Computed values

compound & symmetry & case & theory & remark & result \\
\hline
YIrO4 & P21/c & (10-1) surface, ending in half a plane of O over half a plane of O and O & r2SCAN & - & computed band gap at the surface 0.00 eV \\
Ag2BeGeS4 & I-4 & Ge vacancy & r2SCAN with HSE06 band edges & further charges may be stable & no-phonon line energy for hole trapping by the defect in charge state -1 1.52 eV; relaxation energy for hole capture in charge state -1 0.62 eV; PL peak position for radiative hole capture by the -1 charge state 0.90 eV; full width at half maximum of the emission band at room temperature for hole capture at charge -1 0.42 eV \\